Simulation summary

PBEsol ΔSCF on r2SCAN+rVV10 geometries gives a C atom (in C6H18N3Si; bonded to 3 H and N; one of 6 alike) of the adsorbed product of the step O-H* + SiH(NMe2)3 → O-Si(NMe2)3* + H2 on α-cristobalite SiO₂(101) with 4.9 Q³ silanols/nm² (coverage 0.61 per nm²) (remark: its lab check passed, but had no case like this; the product may have lower forms) a BE(C 1s) relative to E_vac of the surface prior to adsorption (single-line experimental calibration) of 291.12 eV.